Computed values

[DFT-r2SCAN] Mg2Si [#225]: cell parameter a = 6.338 Å [experiment: a = 6.39 Å (β, cubic, precipitate phase in Al-Mg-Si alloys)]
[rVV10] SnGe4STe4 [Cm], Bi substituting for Te (site 4 of 4), 1 in 12: cell parameter a = 7.337 Å, lattice parameter b = 4.210 Å, c lattice constant = 18.89 Å, average nearest-neighbor distance at the 3-coordinate dopant site = 2.883 Å, ΔV/V (per-atom volumes) = 0.504 %
[DFT (LDA)] SSe3SnZr, ultrathin sheet: cell parameter a = 3.664 Å, lattice parameter b = 6.563 Å, mean nearest-neighbour distance = 2.587 Å, thickness t measured between outermost atomic centres = 3.245 Å, mean bond length at the Se site for 3-fold coordination = 2.693 Å
[DFT-PBEsol] AsGa, (110) thin film, thickness: approx. 8 Å: cell parameter a = 4.023 Å, lattice parameter b = 5.690 Å, mean nearest-neighbour distance = 2.438 Å, thickness t measured between outermost atomic centres = 6.490 Å
[DFT-r2SCAN] AuSb2 [#205], Pd(Au), site fraction 1/8: cell parameter a = 6.702 Å, average nearest-neighbor distance at the 6-coordinate dopant site = 2.716 Å, ΔV/V (per-atom volumes) = -1.230 %
[rev-vdW-DF2] Te4TiW [#187], Bi(Te) (next to 3 Ti), 25% Bi substitution: cell parameter a = 3.528 Å, c lattice constant = 14.63 Å, average nearest-neighbor distance at the 3-coordinate dopant site = 3.057 Å, ΔV/V (per-atom volumes) = 0.408 %
[DFT-PBEsol] AgAl6 [#12]: cell parameter a = 8.764 Å, lattice parameter b = 4.053 Å, c lattice constant = 6.501 Å
[DFT-PBEsol] GaInTe4Zn [#82], Ag(Zn), site fraction 1/5: cell parameter a = 5.978 Å, c lattice constant = 12.07 Å, average nearest-neighbor distance at the 4-coordinate dopant site = 2.734 Å, ΔV/V (per-atom volumes) = -0.351 %